DFT results

Crystal; Symmetry; Case; Functional; Remark; Result
Ge₆Se₅Te(010) surface; Cm, #8; 11.9 Å film; PBE0@PBE; -; theoretical band gap 1.87 eV
Cs2PdI2Br4; I4/mmm; S substituting for Br, 1 in 16; r²SCAN; -; substitution energy 1.99 eV
BaSb₂Zn₂(100) surface; P4/nmm, #129; 12.6 Å film; BEEF-vdW; -; theoretical band gap 0.00 eV
FePTi; P6̄2m, #189; S_{P} (next to 3 Fe and 6 Ti), 1 in 9; DFT-LDA; -; density of states within about 0.4 eV of the Fermi level 0.782 states/eV per atom
NiSe₆V₂; C2/m, #12; Ti_{V}, 1 in 6; HSE06+D3(BJ); -; substitution energy -1.06 eV
arsenic dioxide; -; 2D sheet; optPBE-vdW; -; "theoretical widest gap near the Fermi level 3.643 eV; theoretical gap between filled and empty levels 3.643 eV"
AsC₂CdTa₄; Amm2, #38; -; GGA-PBEsol; doubtful: it relaxed to a cell whose proportions differ from the given one's by over 8%; volume 14.7 Å³/atom
Cu3Au-type Ir₃Nb; -; Pb_{Ir}, 1 in 24; rev-vdW-DF2; doubtful: it includes the strain energy of another functional's geometry; substitution energy 3.67 eV
AlPt₈(100) surface; I4/mmm, #139; 16.5 Å film; HSEsol; -; work function 5.16 eV
AsAuTe(001) surface; C2/m, #12; 13.1 Å film; r²SCAN; -; work function 4.62 eV
Pb₈S₅Se₃; P1̄, #2; V_{S}⁰ (site 1 of 3), 32-atom cell; GGA-PBEsol; -; theoretical gap between filled and empty levels 0.000 eV
Cl₆GeLi₂Pb; R3, #146; -; rVV10; doubtful: it includes the strain energy of another functional's geometry; energy of formation -1.51 eV/atom
ScV2B6; P6/mmm; Nb substituting for V, 1 in 12; HSE; -; substitution energy -0.20 eV
Zr5Cu2In; I4/mmm; -; r²SCAN; -; "lattice constant a 4.364 Å; lattice constant c 16.58 Å; density 7.340 g/cm³; mean distance to the nearest neighbour 2.884 Å; mean distance from In to its 12 nearest neighbours 3.144 Å"
Ga₂In₂S₃Se₃; C2, #5; -; r²SCAN; doubtful: it includes the strain energy of another functional's geometry; energy of formation -0.62 eV/atom
Rh₈Sn(001) surface; I4/mmm, #139; 7.7 Å film; PET-OMAD-S (machine-learned potential); -; surface energy 2.30 J/m2